Calculated properties

HSE06+D3 gives a two-dimensional structure of Sr2SeBr2 (space group R-3m, #166) (number of layers: 2) a cleavage energy E_cl of 0.13 J/m2. vdW-DF-cx predicts that a substitutional Sb impurity at the Ge site (Sb_Ge) in Y5Ge3 (space group P63/mcm, #193) (1 in every 12 substituted) (remark: doubtful: it includes the strain energy of another functional's geometry) has a ΔE_sub of -0.31 eV. PET-OMAD-S (machine-learned potential) predicts that ordered Ga0.5Al0.375In0.125As0.5Sb0.5 (space group Cm, #8) has a mean atomic volume of 26.9 A^3/atom. LDA gives Rb2Cu2HfTe4 (space group C2/m, #12) an average DOS within approximately ±0.4 eV of the Fermi level of 0.147 states/eV per atom. r2SCAN+SOC predicts that a neutral vacancy on the In sublattice (V_In) (next to 4 In and 8 Ti) in Ti4AgIn3 (space group I4/mmm, #139) (vs. pure elements, 32 atoms/cell) (remark: doubtful: it includes the strain energy of another functional's geometry) has a formation energy of 2.43 eV. PBEsol predicts that Sb substituting for As in Pt5NiAs (space group Pmmm) (1 in 4) has a unit-cell edge length a of 3.840 Å, a unit-cell parameter b of 3.853 Å, a unit-cell parameter c of 7.320 Å, a ⟨d⟩ from the doped site to its 8 NNs of 2.636 Å and a volume change per atom of 1.867 %. PBEsol predicts that a substitutional Ge impurity at the Co site (Ge_Co) in a sheet of CoAlCl6 (1 in every 4 substituted) (remark: doubtful) has an electron affinity (EA) of 5.75 eV. r2SCAN predicts that the Ti2IrO5 (001) surface (space group C2/m, #12) (9.7 Å thick layer) has an electron affinity (EA) of 3.60 eV.